Simulation summary

Within PBEsol, with HSE06's band energies, K2ZnPb in Cmcm (carriers: electrons) is found to have a μ_e (best axis, full e–ph matrix elements) of 140 cm²/(V s), an n-type weighted mobility μ_n(m_d*/m_0)^(3/2) of 60 cm²/(V s), an electron momentum relaxation time of 31 fs, a magnitude of the thermoelectric power α for electron doping of 10¹⁸ cm⁻³ within that model of 440 uV/K, an acoustic-phonon resistivity share ρ_ac/ρ for electrons (nearest 5%) of 0.0 % and a conduction-band density-of-states mass from the HSE06 band structure of 0.74 m₀.
NaTl3 in P6/mmm was studied in DFT-r2SCAN, where its net magnetic moment μ equals 0.0 Bohr magnetons per atom.
Within DFT-HSE06, AuCl in P42/ncm is found to have a theoretical minimum direct band gap of 2.92 eV.
Y2ZrO2I4 in P3m1 was studied in optB86b-vdW, where its average volume per atom equals 26 Å^3/atom.
Na6Mg2(CO3)4(SO4) in Fd-3 was studied in G₀W₀@r2SCAN, where its theoretical smallest direct gap from G0W0 with spin-orbit coupling equals 8.57 eV and its theoretical minimum direct gap minus fundamental gap from G0W0 with spin-orbit coupling equals 0.00 eV.
Zr3TiO8 in I-42m was studied in DFT-r2SCAN, where its formation enthalpy equals -3.6 eV atom⁻¹.
Within DFT-HSE06, SrCa(O2)2 in P2/c is found to have an ion-clamped dielectric constant of 2.88, a frequency of the lowest-lying optic mode at the zone centre of 99 cm-1 and a highest zone-centre phonon wavenumber with the longitudinal-optical (LO) correction of 951 cm-1.
Hf2Si in I4/mcm was studied in DFT-PBEsol, where its square-wire resistivity ρ (w = 8 nm, T = 300 K) equals 20.8 μΩ-cm.
Within DFT-r2SCAN, La3GeN in Pnma is found to have a √⟨v_F²⟩ of 2.34 10⁵ m/s.
Cs2UO2Br4 in C2/m was studied in DFT-r2SCAN, where its formation enthalpy equals -2.3 eV atom⁻¹.
Within r2SCAN+rVV10, LaAc2In in P4/mmm (remark: the magnetic order is undecided) is found to have a max. atomic moment of 0.17 Bohr magnetons, a magnetic polarization J of 0.00 T, a Fermi-level spin polarization magnitude of 0.0 % and an E(lowest non-FM order) − E(FM) of -2 meV per magnetic atom.
Nowotny–Juza LiZnP was studied in DFT-r2SCAN, where its C_V per unit volume at 298 K (r²SCAN, harmonic) equals 2.32 MJ/(m³·K).
TaReP2 in P-6m2 was studied in DFT-r2SCAN, where its net magnetic moment μ equals 0.0 Bohr magnetons per atom.
Within the Bethe-Salpeter equation (on r2SCAN's bands), Ca3CrN4 in P-421c is found to have an E_b^BSE (lowest singlet exciton) of 0.196 eV, an energy of the first bright exciton relative to the lowest singlet exciton of 0.000 meV, a total oscillator strength density of the lowest-lying bright exciton of 0.41 per nm³ and an oscillator strength f of the lowest-energy bright exciton, maximized over light polarization of 0.6 per nm³.
Within DFT-r2SCAN, UTiV2O10 in C2/c is found to have an ion-clamped dielectric constant of 5.91, a frequency of the lowest-lying optic mode at the zone centre of 65 cm-1, a highest zone-centre phonon wavenumber with the longitudinal-optical (LO) correction of 1036 cm-1 and an average frequency of the IR-active modes of 160 cm-1.
Within r2SCAN+rVV10, HgAu2SiTe4 in I-42m is found to have a density of 7.74 g/cc, an E_coh per atom of 2.93 eV atom⁻¹ and an electronic DOS g(E_F) of 0.02 per eV per atom.